DFT results

amorphous In-Zn-O with In:Zn = 5:1, In atom (bonded to 5 O; to 6 O without the defect; 2.41 Å from the defect) at an O vacancy (charge +2; the missing O was bonded to 4 In; nearest metals In at 2.2 Å, In at 2.2 Å, In at 2.4 Å, In at 2.4 Å and In at 3.0 Å) / HSE06 on r2SCAN geometries (remark: such values missed their lab check, which had only other elements; a learned potential made the glass) / C_Q(¹¹⁵In) 226 MHz
amorphous In-Ga-Zn oxide (In:Ga:Zn = 10:1:1), In atom (bonded to 6 O; 3.72 Å from the defect) at an O vacancy with one H 2.6 Å away (charge -1; as H on metal; the missing O was bonded to 3 In; the metals nearest to the vacant site are In at 1.9 Å, In at 2.2 Å, In at 2.3 Å, In at 2.9 Å and Zn at 3.2 Å) / r2SCAN (remark: such values missed their lab check, which had only other elements; a learned potential made the glass; it may ionize in a larger cell; metals trap two of the electrons, and in HSE06 such forms are almost never as stable as charge +1) / C_Q(¹¹⁵In) 243 MHz / EFG asymmetry parameter η 0.83
amorphous phase of In-Ga-Zn-O with 2:1:2 cation stoichiometry, In atom (bonded to 5 O; 2.85 Å from the defect) at interstitial H (charge -1; as a hydroxyl; nearest metals Zn at 2.5 Å, In at 2.8 Å, In at 3.0 Å, In at 3.1 Å and Zn at 3.2 Å) / HSE06 on r2SCAN geometries (remark: such values missed their lab check, which had only other elements; a learned potential made the glass; metals trap two of the electrons, and in HSE06 such forms are almost never as stable as charge +1) / C_Q(¹¹⁵In) -270 MHz
amorphous In-Zn oxide (In:Zn = 1:2), In atom (bonded to 6 O at 2.15 to 2.28 Å), defect-free, quenched sample 5 / r2SCAN with semicore states (remark: such values missed their lab check, which had only other elements; a learned potential made the glass) / C_Q(¹¹⁵In) -52 MHz
amorphous In-Zn-O with In:Zn = 1:1, In atom (bonded to 6 O at 2.08 to 2.27 Å), quenched sample no. 7, free of defects / LAK on r2SCAN geometries (remark: such values missed their lab check, which had only other elements; a learned potential made the glass) / C_Q(¹¹⁵In) -212 MHz
amorphous In-Zn-O with In:Zn = 1:3, In atom (bonded to 4 O; 2.50 Å from the defect) at interstitial H (charge -1; as H on metal; nearest metals Zn at 1.7 Å, In at 1.9 Å, Zn at 2.2 Å, In at 2.5 Å and Zn at 2.9 Å) / HSE06 on r2SCAN geometries (remark: such values missed their lab check, which had only other elements; a learned potential made the glass; usually not the lowest form at this charge) / C_Q(¹¹⁵In) 290 MHz
amorphous phase of In-Ga-Zn-O with 3:1:1 cation stoichiometry, In atom (bonded to 6 O at 2.12 to 2.53 Å), quenched sample no. 7, free of defects / r2SCAN with semicore states (remark: such values missed their lab check, which had only other elements; a learned potential made the glass) / C_Q(¹¹⁵In) 222 MHz
amorphous phase of In-Ga-Zn-O with 3:2:1 cation stoichiometry, In atom (bonded to 5 O at 2.06 to 2.27 Å), quenched sample no. 8, free of defects / r2SCAN with semicore states (remark: such values missed their lab check, which had only other elements; a learned potential made the glass) / C_Q(¹¹⁵In) 433 MHz
amorphous phase of In-Ga-Zn-O with 1:4:1 cation stoichiometry, In atom (bonded to 6 O; 3.61 Å from the defect) at an O vacancy (charge +2; the missing O was bonded to 3 Ga; nearest metals Ga at 1.6 Å, Ga at 2.3 Å, Ga at 3.0 Å, Ga at 3.2 Å and Ga at 3.3 Å) / r2SCAN (remark: such values missed their lab check, which had only other elements; a learned potential made the glass; includes a lasting rearrangement of the glass; the sign means little, as η is near 1) / C_Q(¹¹⁵In) 114 MHz / EFG asymmetry parameter η 0.99
amorphous phase of In-Ga-Zn-O with 5:1:3 cation stoichiometry, In atom (bonded to 7 O; 3.81 Å from the defect) at an O vacancy holding one H (charge -1; as H on metal; the missing O was bonded to 4 In; nearest metals In at 1.8 Å, In at 1.9 Å, In at 2.1 Å, In at 2.8 Å and Ga at 3.7 Å) / LAK on r2SCAN geometries (remark: such values missed their lab check, which had only other elements; a learned potential made the glass; it may ionize in a larger cell; metals trap two of the electrons, and in HSE06 such forms are almost never as stable as charge +1) / C_Q(¹¹⁵In) -223 MHz
amorphous phase of In-Ga-Zn-O with 2:1:3 cation stoichiometry, In atom (bonded to 6 O at 2.09 to 2.39 Å), quenched sample no. 3, free of defects / LAK on r2SCAN geometries (remark: such values missed their lab check, which had only other elements; a learned potential made the glass) / C_Q(¹¹⁵In) -198 MHz
amorphous phase of In-Ga-Zn-O with 4:1:1 cation stoichiometry, In atom (bonded to 5 O; 2.96 Å from the defect) at interstitial H (charge -1; as a hydroxyl; nearest metals Zn at 2.3 Å, In at 2.6 Å, In at 2.6 Å, Zn at 2.9 Å and In at 3.0 Å) / HSE06 on r2SCAN geometries (remark: such values missed their lab check, which had only other elements; a learned potential made the glass; it may ionize in a larger cell; metals trap two of the electrons, and in HSE06 such forms are almost never as stable as charge +1) / C_Q(¹¹⁵In) 286 MHz
amorphous In-Ga-O with In:Ga = 1:2, In atom (bonded to 6 O; 3.35 Å from the defect) at an O vacancy (charge 0; the missing O was bonded to 1 In and 2 Ga; nearest metals Ga at 1.5 Å, In at 1.5 Å, Ga at 2.5 Å, Ga at 3.3 Å and In at 3.4 Å) / r2SCAN (remark: such values missed their lab check, which had only other elements; a learned potential made the glass) / C_Q(¹¹⁵In) 221 MHz / EFG asymmetry parameter η 0.46
amorphous In-Ga-O with In:Ga = 3:1, In atom (bonded to 5 O; 2.94 Å from the defect) at an O vacancy holding two H (charge +2; as one H on metal and a hydroxyl; the missing O was bonded to 3 In and 1 Ga; nearest metals Ga at 2.0 Å, In at 2.1 Å, In at 2.2 Å, In at 2.4 Å and In at 3.6 Å) / HSE06 on r2SCAN geometries (remark: such values missed their lab check, which had only other elements; a learned potential made the glass) / C_Q(¹¹⁵In) 245 MHz
amorphous phase of In-Ga-Zn-O with 1:2:1 cation stoichiometry, In atom (bonded to 5 O at 2.06 to 2.19 Å), quenched sample no. 5, free of defects / LAK on r2SCAN geometries (remark: such values missed their lab check, which had only other elements; a learned potential made the glass) / C_Q(¹¹⁵In) 326 MHz
am-In2O3, In atom (bonded to 5 O; to 6 O without the defect; 2.87 Å from the defect) at an O vacancy holding two H (charge 0; as two H on metals; the missing O was bonded to 4 In; nearest metals In at 2.1 Å, In at 2.2 Å, In at 2.4 Å, In at 2.9 Å and In at 3.9 Å) / r2SCAN (remark: such values missed their lab check, which had only other elements; a learned potential made the glass; the sign means little, as η is near 1) / C_Q(¹¹⁵In) 249 MHz / EFG asymmetry parameter η 0.97
amorphous In-Ga-O with In:Ga = 2:1, In atom (bonded to 6 O at 2.12 to 2.48 Å), quenched sample no. 5, free of defects / LAK on r2SCAN geometries (remark: such values missed their lab check, which had only other elements; a learned potential made the glass) / C_Q(¹¹⁵In) 255 MHz
amorphous In-Ga-Zn oxide (In:Ga:Zn = 2:1:1), In atom (bonded to 6 O; 3.44 Å from the defect) at an O vacancy with one H 3.7 Å away (charge -1; as H on metal; the missing O was bonded to 1 In, 1 Ga and 1 Zn; the metals nearest to the vacant site are In at 2.2 Å, In at 2.6 Å, Ga at 3.3 Å, Zn at 3.6 Å and Ga at 3.8 Å) / HSE06 on r2SCAN geometries (remark: such values missed their lab check, which had only other elements; a learned potential made the glass; it may ionize in a larger cell; metals trap two of the electrons, and in HSE06 such forms are almost never as stable as charge +1; includes a lasting rearrangement of the glass) / C_Q(¹¹⁵In) -144 MHz
amorphous In-Ga-Zn oxide (In:Ga:Zn = 1:3:6), In atom (bonded to 5 O at 2.05 to 2.17 Å), defect-free, quenched sample 8 / r2SCAN with semicore states (remark: such values missed their lab check, which had only other elements; a learned potential made the glass) / C_Q(¹¹⁵In) -164 MHz
amorphous In-Ga-O with In:Ga = 1:5, In atom (neighbours O at 2.14, 2.16, 2.18, 2.18, 2.21 and 2.37 Å; nearest metal Ga at 2.97 Å; 3.99 Å from the defect) at an O vacancy (charge +2; the missing O was bonded to 3 Ga; nearest metals Ga at 1.4 Å, Ga at 2.2 Å, Ga at 2.4 Å, Ga at 3.4 Å and Ga at 3.5 Å) / r2SCAN (remark: such values missed their lab check, which had only other elements; a learned potential made the glass; the structure isn't a minimum in HSE06; includes a lasting rearrangement of the glass) / C_Q(¹¹⁵In) -166 MHz / EFG asymmetry parameter η 0.86
amorphous phase of In-Ga-Zn-O with 2:3:1 cation stoichiometry, In atom (bonded to 5 O at 2.10 to 2.16 Å), quenched sample no. 6, free of defects / LAK on r2SCAN geometries (remark: such values missed their lab check, which had only other elements; a learned potential made the glass) / C_Q(¹¹⁵In) 116 MHz
amorphous In-Ga-O with In:Ga = 1:1, In atom (bonded to 6 O at 2.09 to 2.47 Å), quenched sample no. 8, free of defects / r2SCAN with semicore states (remark: such values missed their lab check, which had only other elements; a learned potential made the glass) / C_Q(¹¹⁵In) 333 MHz
amorphous phase of In-Ga-Zn-O with 5:1:6 cation stoichiometry, In atom (bonded to 6 O; 2.54 Å from the defect) at interstitial H (charge +1; as a hydroxyl; nearest metals Zn at 2.2 Å, In at 2.5 Å, Zn at 2.5 Å, In at 2.5 Å and In at 2.6 Å) / HSE06 on r2SCAN geometries (remark: such values missed their lab check, which had only other elements; a learned potential made the glass) / C_Q(¹¹⁵In) 161 MHz
amorphous In-Zn-O with In:Zn = 1:5, In atom (bonded to 5 O; 2.98 Å from the defect) at an O vacancy holding two H (charge +2; as one H on metal and a hydroxyl; the missing O was bonded to 4 Zn; nearest metals Zn at 1.7 Å, Zn at 2.0 Å, Zn at 2.2 Å, Zn at 2.6 Å and In at 3.1 Å) / LAK on r2SCAN geometries (remark: such values missed their lab check, which had only other elements; a learned potential made the glass; includes a lasting rearrangement of the glass) / C_Q(¹¹⁵In) 170 MHz